DFT results

Compound  System  Method  Remark  Result
an isolated pair of neutral Li and Y atoms  lowest electronic state found, head-on collision, by centre-of-mass energy  scalar-relativistic PBE0  not checked against measurements  distance of closest approach (at 1 eV) 1.927 Å; distance of closest approach (at 3 eV) 1.628 Å; distance of closest approach (at 10 eV) 1.297 Å; distance of closest approach (at 30 eV) 1.021 Å; distance of closest approach (at 100 eV) 0.724 Å; distance of closest approach (at 300 eV) 0.500 Å
arsenic–rhodium neutral-atom pair in isolation  lowest-lying state found, central collision (b = 0), energy in the centre-of-mass frame  scalar-relativistic LDA  not checked against measurements  distance of closest approach (at 1000 eV) 0.628 Å; distance of closest approach (at 3000 eV) 0.4549 Å
nitrogen–selenium neutral-atom pair in isolation  lowest-lying state found, central collision (b = 0), energy in the centre-of-mass frame  scalar-relativistic CCSD(T)  not checked against measurements  distance of closest approach (at 1 eV) 1.319 Å; distance of closest approach (at 3 eV) 1.273 Å; distance of closest approach (at 10 eV) 1.170 Å; distance of closest approach (at 30 eV) 1.023 Å; distance of closest approach (at 100 eV) 0.813 Å; distance of closest approach (at 1000 eV) 0.3935 Å
sodium–silver neutral-atom pair in isolation  lowest-lying state found, central collision (b = 0), energy in the centre-of-mass frame  scalar-relativistic ωB97M-V  not checked against measurements  distance of closest approach (at 1000 eV) 0.502 Å; distance of closest approach (at 3000 eV) 0.3323 Å
an isolated pair of neutral C and Ti atoms  lowest electronic state found, head-on collision, by centre-of-mass energy  scalar-relativistic ωB97M-V  not checked against measurements  distance of closest approach (at 1 eV) 1.226 Å; distance of closest approach (at 3 eV) 1.175 Å; distance of closest approach (at 10 eV) 1.062 Å; distance of closest approach (at 30 eV) 0.910 Å; distance of closest approach (at 100 eV) 0.711 Å; distance of closest approach (at 300 eV) 0.523 Å
titanium–barium neutral-atom pair in isolation  lowest-lying state found, central collision (b = 0), energy in the centre-of-mass frame  scalar-relativistic Hartree-Fock  not checked against measurements  distance of closest approach (at 3000 eV) 0.4341 Å
beryllium–cesium neutral-atom pair in isolation  lowest-lying state found, central collision (b = 0), energy in the centre-of-mass frame  scalar-relativistic Hartree-Fock  not checked against measurements  distance of closest approach (at 1 eV) 2.690 Å; distance of closest approach (at 3 eV) 2.058 Å; distance of closest approach (at 10 eV) 1.551 Å; distance of closest approach (at 30 eV) 1.219 Å; distance of closest approach (at 100 eV) 0.871 Å; distance of closest approach (at 300 eV) 0.611 Å
an isolated pair of neutral Zn and Ta atoms  lowest electronic state found, head-on collision, by centre-of-mass energy  scalar-relativistic PBE0  not checked against measurements; lacks spin-orbit coupling, which matters here  distance of closest approach (at 1 eV) 2.119 Å; distance of closest approach (at 3 eV) 1.926 Å; distance of closest approach (at 10 eV) 1.646 Å; distance of closest approach (at 30 eV) 1.374 Å; distance of closest approach (at 100 eV) 1.098 Å
germanium–antimony neutral-atom pair in isolation  lowest-lying state found, central collision (b = 0), energy in the centre-of-mass frame  scalar-relativistic PBE0  not checked against measurements  distance of closest approach (at 1000 eV) 0.652 Å; distance of closest approach (at 3000 eV) 0.4643 Å
arsenic–rhenium neutral-atom pair in isolation  lowest-lying state found, central collision (b = 0), energy in the centre-of-mass frame  scalar-relativistic r²SCAN  not checked against measurements; lacks spin-orbit coupling, which matters here  distance of closest approach (at 1 eV) 1.780 Å; distance of closest approach (at 3 eV) 1.716 Å; distance of closest approach (at 10 eV) 1.585 Å; distance of closest approach (at 30 eV) 1.399 Å; distance of closest approach (at 100 eV) 1.139 Å; distance of closest approach (at 300 eV) 0.902 Å
titanium–tellurium neutral-atom pair in isolation  lowest-lying state found, central collision (b = 0), energy in the centre-of-mass frame  scalar-relativistic ωB97M-V  not checked against measurements  distance of closest approach (at 1000 eV) 0.611 Å; distance of closest approach (at 3000 eV) 0.4254 Å
an isolated pair of neutral Ni and Lu atoms  lowest electronic state found, head-on collision, by centre-of-mass energy  scalar-relativistic PBE0  not checked against measurements  distance of closest approach (at 1000 eV) 0.638 Å; distance of closest approach (at 3000 eV) 0.4649 Å